Computed values

- uncovered Mo(110) compared with OH/NH-terminated β-Si3N4(0001) (6.0 and 6.0 per nm² respectively), initial uptake of MoCl5 after the inhibitor ethanol (100 Pa; a layer with a one-molecule gap in each cell wherever it stays), P_prec = 10 Pa: transition-state theory on optB88-vdW//r²SCAN+rVV10 (no better than guessing on published processes) (remark: r2SCAN+rVV10 missed its lab check on sticking probabilities; first steps on ideal surfaces, not a film's selectivity; the slab has a lower form; this approach missed its lab check on selectivity; uptake on Mo(110) is rough; uptake on hydroxylated Si3N4 may be too high) log10 of the uptake rate on Mo(110) over that on hydroxylated Si3N4 (400 °C) 4.2, log10 of the uptake rate on Mo(110) over that on hydroxylated Si3N4 (550 °C) 4.2